* amorphous SiO2 with 4.1 Si-CH3 groups/nm², C atom (in CO2; bonded to 2 O, and to C of the surface) of reacted CO2 (turned into C2H3O2 (with CH3 from the slab, on Si)), adsorbed at a surface density of 0.69 × 10¹⁴ per cm²: HSE06 ΔSCF on r²SCAN+rVV10 geometries (remark: its lab check passed, but had no case like this; one small patch, and a learned potential made the glass; other products may be lower) core-level C 1s binding energy (from the vacuum level of the adsorbate-free surface, calibrated to one measured line) 294.25 eV
* bare Ru(0001), C atom (bonded to O and Ru, and to 3 Ru of the surface; one of 3 alike) of intact adsorbed tricarbonyl(1,3-cyclohexadiene)ruthenium, coverage 0.99 per nm²: RPBE ΔSCF on r²SCAN+rVV10 geometries (remark: its lab check passed, but had no case like this; at best metastable, as a reacted form is lower) core-level C 1s binding energy (from the Fermi level, calibrated to one measured line) 285.38 eV
* bare GaN (10-10) substrate, C atom (in C2H5S; bonded to 2 H, C and S) of reacted EtSH (split into C2H5S (on Ga) and H (on N)), adsorbed at a surface density of 1.01 × 10¹⁴ per cm²: PBEsol ΔSCF on r²SCAN+rVV10 geometries (remark: its lab check passed, but had no case like this; other products may be lower) core-level C 1s binding energy (from the vacuum level of the adsorbate-free surface, calibrated to one measured line) 289.82 eV
* clean (0001)-oriented α-Al2O3 surface, C atom (bonded to 3 H and C; C-C 1.47 Å) of intact adsorbed acetylacetone (enol), adsorbed at a surface density of 0.73 × 10¹⁴ per cm²: HSE06 ΔSCF on r²SCAN+rVV10 geometries (remark: at best metastable, as a reacted form is lower) core-level C 1s binding energy (from the vacuum level of the adsorbate-free surface, calibrated to one measured line) 291.15 eV
* bare 4H-SiC(11-20), surface C atom (bonded to 4 Si; 1.5 Å below the surface's top heavy atom; one of 8 alike): r²SCAN ΔSCF on r²SCAN+rVV10 geometries core-level C 1s binding energy (from the vacuum level, calibrated to one measured line) 287.97 eV, core-level C 1s binding-energy shift (relative to the substrate's own line) 0.16 eV, initial-state part of the C 1s shift (relative to the substrate's own line) 0.14 eV, final-state (screening) part of the C 1s shift (relative to the substrate's own line) 0.02 eV
* (2×1)-reconstructed Si(100) surface with one Si–OH and one Si–H per dimer, all Si–OH on the same side of the row, C atom (in C12H33HfN4; bonded to 3 H and C; C-C 1.51 Å) of reacted Hf(NEtMe)4 (turned into C12H33HfN4 (with H from the slab, on O)), adsorbed at a surface density of 0.42 × 10¹⁴ per cm²: PBEsol ΔSCF on r²SCAN+rVV10 geometries (remark: its lab check passed, but had no case like this; other products may be lower) core-level C 1s binding energy (from the vacuum level of the adsorbate-free surface, calibrated to one measured line) 289.66 eV
* fluorinated monoclinic HfO2(-111), with 18.3 F per nm², C atom (bonded to 3 H and N; one of 8 alike) of intact adsorbed Hf(NMe2)4, coverage 0.76 per nm²: HSE06 ΔSCF on r²SCAN+rVV10 geometries (remark: its lab check passed, but had no case like this; the surface is metastable, as it has a lower form; a bond of the surface opens) core-level C 1s binding energy (from the vacuum level of the adsorbate-free surface, calibrated to one measured line) 292.40 eV
* bare RuAl(110), C atom (in CH3; bonded to 3 H, and to 2 Ru of the surface) of reacted AlMe2(OiPr) (split into C4H10AlO (on Al and Ru) and CH3 (on Ru)), coverage 1.00 per nm²: PBEsol ΔSCF on r²SCAN+rVV10 geometries (remark: its lab check passed, but had no case like this; other products may be lower) core-level C 1s binding energy (from the Fermi level, calibrated to one measured line) 284.04 eV
* bare Cu(111), C atom (bonded to H, O and C) of intact adsorbed benzaldehyde, coverage 1.14 per nm²: RPBE ΔSCF on r²SCAN+rVV10 geometries (remark: its lab check passed, but had no case like this) core-level C 1s binding energy (from the Fermi level, calibrated to one measured line) 285.14 eV
* hydroxylated monoclinic ZrO2(-111) surface (4.5 bridging OH/nm²), C atom (in C2F3O2; bonded to 2 O and C) of the adsorbed product of the step OH* + CF3COOH → O2CCF3* + H2O, adsorbed at a surface density of 0.75 × 10¹⁴ per cm²: HSE06 ΔSCF on r²SCAN+rVV10 geometries (remark: its lab check passed, but had no case like this; the product may have lower forms; less sure, as electrons probably drifted into a level that the hole pulls down) core-level C 1s binding energy (from the vacuum level of the adsorbate-free surface, calibrated to one measured line) 294.17 eV
* half-monolayer (2×1) phase of O in triply coordinated sites on Mo(110), C atom (bonded to O and Ru) of intact adsorbed tricarbonyl(2,3-dimethylbutadiene)ruthenium, adsorbed at a surface density of 0.89 × 10¹⁴ per cm²: RPBE ΔSCF on r²SCAN+rVV10 geometries (remark: its lab check passed, but had no case like this; at best metastable, as a reacted form is lower) core-level C 1s binding energy (from the Fermi level, calibrated to one measured line) 286.35 eV
* CoSi2(111) (bare, Si-Co-Si termination), C atom (bonded to 2 F and C, and to Si of the surface; one of 2 alike) of intact adsorbed hexafluorobutadiene, adsorbed at a surface density of 0.91 × 10¹⁴ per cm²: PBEsol ΔSCF on r²SCAN+rVV10 geometries (remark: its lab check passed, but had no case like this; at best metastable, as a reacted form is lower) core-level C 1s binding energy (from the Fermi level, calibrated to one measured line) 288.01 eV
* gaseous trimethoxy(propyl)silane (Si(nPr)(OMe)3), C atom (bonded to 2 H, C and Si), molecule in isolation: PBEsol ΔSCF on r²SCAN+rVV10 geometries core-level C 1s binding energy (from the vacuum level, calibrated to one measured line) 289.89 eV, core-level C 1s binding-energy shift (relative to C bonded to 4 H in gaseous CH4) -0.95 eV
* gaseous isopropanol (iPrOH), C atom (bonded to H, O and 2 C), molecule in isolation: RPBE ΔSCF on r²SCAN+rVV10 geometries core-level C 1s binding energy (from the vacuum level, calibrated to one measured line) 292.17 eV, core-level C 1s binding-energy shift (relative to C bonded to 4 H in gaseous CH4) 1.33 eV
* clean, distorted cubic TaN(100) surface, C atom (bonded to 3 H and C) of intact adsorbed acetic acid, adsorbed at a surface density of 0.65 × 10¹⁴ per cm²: PBEsol ΔSCF on r²SCAN+rVV10 geometries (remark: its lab check passed, but had no case like this; the thin slab distorts; the surface is metastable, as it has a lower form; the slab is probably too thin, so it may be 0.4 eV off; at best metastable, as a reacted form is lower) core-level C 1s binding energy (from the Fermi level, calibrated to one measured line) 285.77 eV
* bare amorphous InGaZnO4, C atom (in C4H10Ga; bonded to 2 H, C and Ga; C-C 1.53 Å, C-Ga 1.99 Å) of reacted GaEt3 (split into C4H10Ga (on O) and C2H5 (on Ga)), coverage 0.86 per nm²: HSE06 ΔSCF on r²SCAN+rVV10 geometries (remark: its lab check passed, but had no case like this; one small patch, and a learned potential made the glass; other products may be lower) core-level C 1s binding energy (from the vacuum level of the adsorbate-free surface, calibrated to one measured line) 289.37 eV